First-principles data

When Ti₂Zr₃VN₆ (space group P3̄m1) (with the lattice vectors of HfZr₃Ti₂N₆) is calculated with vdW-DF-cx, the density of states within about 0.4 eV of the Fermi energy is 0.518 states/eV per atom.

When Si₄Ge₂SnC (space group Cm) is calculated with HSE06, the atomic volume is 19.9 Å³ per atom.

We ran HSE12s on Ta2V3Nb (space group R-3m) and found that its atomic volume is 15.6 Å³ per atom.

We ran r2SCAN on CaMgLa2 (space group Fm-3m) and found that its lattice parameter a is 8.246 angstrom, its mass per unit volume is 4.054 g cm⁻³ and its avg. NN distance r_NN is 3.571 angstrom.